Q: What does PBE give for MnMgS<sub>2</sub> in Cm (remark: not the ground state)?
A: The lattice constant a is 6.297 Å, the lattice constant b is 3.637 Å, the lattice constant c is 6.631 Å, the density is 3.300 g/cm³, the mean distance to the nearest neighbour is 2.600 Å and the β of the conventional cell is 108.2 °.

Task: estimate the PBE result for a Si<sub>P</sub> center in Cd<sub>2</sub>BaP<sub>2</sub> in P-3m1 (1 in 12).
Answer: lattice constant a 4.456 Å, lattice constant c 7.636 Å, mean distance from the doped site to its 4 nearest neighbours 2.687 Å and change in volume per atom 0.491 %

Task: estimate the r2SCAN result for Sn<sub>3</sub>CuAu<sub>2</sub> in P-6m2.
Answer: lattice constant a 4.291 Å, lattice constant c 16.19 Å, density 10.47 g/cm³, mean distance to the nearest neighbour 2.716 Å and mean distance from Cu to its 8 nearest neighbours 2.697 Å

Q: What does PBE give for an O<sub>N</sub> center in AlGaNAs in Pmc2<sub>1</sub> (12.5% O)?
A: The lattice constant a is 3.595 Å, the lattice constant b is 6.253 Å, the lattice constant c is 5.893 Å, the mean distance from the doped site to its 4 nearest neighbours is 2.091 Å and the change in volume per atom is 0.887 %.

Q: What does PBE give for ScIn<sub>2</sub>N<sub>3</sub> in Cmc2<sub>1</sub>?
A: The lattice constant a is 3.570 Å, the lattice constant b is 18.43 Å and the lattice constant c is 5.661 Å.

Q: What does PBEsol give for an Al<sub>Zn</sub> center (10-fold site) in Zn<sub>17</sub>Lu<sub>2</sub> in R-3m (1 in 34)?
A: The lattice constant a is 8.751 Å, the lattice constant c is 12.88 Å, the mean distance from the doped site to its 10 nearest neighbours is 2.592 Å and the change in volume per atom is 0.350 %.

Q: What does PBE+D3(BJ) give for a Bi<sub>Se</sub> center in MoNbS<sub>3</sub>Se in P3m1 (1 in 4)?
A: The lattice constant a is 3.210 Å, the lattice constant c is 12.59 Å, the mean distance from the doped site to its 3 nearest neighbours is 3.041 Å and the change in volume per atom is 1.081 %.

Task: estimate the r2SCAN result for an In<sub>Pb</sub> center in Pb<sub>2</sub>Ag<sub>5</sub>O<sub>6</sub> in P-31m (25% In).
Answer: lattice constant a 5.904 Å, lattice constant c 6.432 Å, mean distance from the doped site to its 6 nearest neighbours 2.194 Å and change in volume per atom -2.340 %